DFT results

Compound; Case; Functional; Remark; Fraction of the bulk out-of-plane polarization retained at the center of the film [%]
shorted metal-ferroelectric-metal structure of Pca2_1 Hf₀.₅Zr₀.₅O₂(001) with W(110) as top and bottom electrodes; 8 cation planes thick, ordered alloy, bcc W strained to fit the film, single domain, polarization counted from cubic fluorite, with Si in place of all the outermost cations at its top interface, polarized away from the top interface; r²SCAN+rVV10; "not checked against measurements; an interface reacted"; 102
short-circuited Au(111)/Hf₀.₅Zr₀.₅O₂(111)/Au(111) capacitor with the film in the ferroelectric Pca2_1 phase; single-domain ordered-alloy film of 6 cation layers, abrupt interfaces, fcc-Au coherently strained to the film, cubic fluorite as the polarization reference; r²SCAN+rVV10; "not checked against measurements; the electrode is strained by up to 7.2%; an electrode reconstructed"; 88
short-circuited Pt(111)/Hf₀.₅Zr₀.₅O₂(111)/Pt(111) capacitor with the film in the ferroelectric Pca2_1 phase; single-domain ordered-alloy film of 6 cation layers, abrupt interfaces, fcc-Pt coherently strained to the film, cubic fluorite as the polarization reference; r²SCAN+rVV10; "not checked against measurements; an electrode reconstructed"; 100
parallel-plate capacitor of wurtzite-type Al₀.₆₇Sc₀.₃₃N(0001) with both Al(111) plates grounded; 8 cation planes thick, ordered alloy with zigzag chains of the rarer cation, fcc Al strained to fit the film, abrupt single-domain model, with 1/3 O added for each outermost cation at its top interface, polarized away from the top interface; r²SCAN+rVV10; "not checked against measurements; an electrode reconstructed"; 94
tetragonal-phase (P4mm) PbTiO₃(001) with RuO₂-terminated SrRuO₃(001) top and bottom contacts shorted together; ferroelectric thickness 17 cation layers, PbO terminal planes, -2% strain along both in-plane axes, cubic perovskite SrRuO₃ contacts strained to match the film, ideally abrupt interfaces, one domain; r²SCAN+rVV10; "not checked against measurements; carriers spilled into the film in r2SCAN+rVV10, so barriers and fields reflect a pinned band edge, not the interface"; 86
metal-ferroelectric-metal stack of (001)-oriented P4mm PbZr₀.₅Ti₀.₅O₃ and Cu(001) electrodes at zero bias; 17 cation planes thick, ending in PbO, ordered alloy, fcc Cu strained to fit the film, single domain; r²SCAN+rVV10; "not checked against measurements; an interface reacted"; 100
a shorted capacitor of wurtzite GaN (0001) between Co(0001) electrodes; 8 cation planes thick, hcp Co strained to fit the film, abrupt single-domain model; r²SCAN+rVV10; "not checked against measurements; an electrode reconstructed"; 101
shorted metal-ferroelectric-metal structure of Pca2_1 Hf₀.₅Zr₀.₅O₂(111) with Ti(0001) as top and bottom electrodes; 6 cation layers, ordered alloy, hcp Ti strained to match the film, abrupt interfaces, single domain, polarization referenced to cubic fluorite; r²SCAN+rVV10; "not checked against measurements; the electrode is strained by up to 7.9%; an electrode reconstructed"; 106
shorted metal-ferroelectric-metal structure of Pca2_1 Hf₀.₅Zr₀.₅O₂(001) with Mo(110) as top and bottom electrodes; 8 cation planes thick, ordered alloy, bcc Mo strained to fit the film, abrupt single-domain model, polarization counted from cubic fluorite, with 1/2 O removed for each outermost cation at its top interface, polarized away from the top interface; r²SCAN+rVV10; not checked against measurements; 101
(001)-oriented polar orthorhombic Hf₀.₅Zr₀.₅O₂ film (space group Pca2_1) between two short-circuited TiN(110) electrodes; cation-ordered monodomain film of 8 cation layers, rocksalt TiN electrodes strained to the film lattice, sharp interfaces, P relative to cubic fluorite; r²SCAN+rVV10; not checked against measurements; 73
tetragonal-phase (P4mm) KNbO₃(001) with RuO₂-terminated SrRuO₃(001) top and bottom contacts shorted together; t_FE = 17 cation layers, KO-terminated, cubic perovskite SrRuO₃ strained to the FE lattice, sharp interfaces, single domain; r²SCAN+rVV10; not checked against measurements; 70
BaTiO₃(001) thin-film capacitor (polar tetragonal P4mm phase) with Co-terminated CoAl(001) electrodes at zero bias (short circuit); 16 cation planes thick, ending in TiO2 below and BaO above, CsCl-type CoAl strained to fit the film, abrupt single-domain model, polarized away from the top interface; r²SCAN+rVV10; "not checked against measurements; carriers spilled into the film in r2SCAN+rVV10, so barriers and fields reflect a pinned band edge, not the interface"; 81